First-principles data

Within PET-OMat-S (machine-learned potential), MnFeGe4 (No. 97) is found to have a frequency of the lowest Γ-point optical mode (negative values denote imaginary frequencies) of 126.5 1/cm.

Within PET-MAD-S 1.6 (machine-learned potential), half-Heusler HfPtGe (F-43m) is found to have a frequency of the lowest Γ-point optical mode (negative values denote imaginary frequencies) of 166.6 1/cm.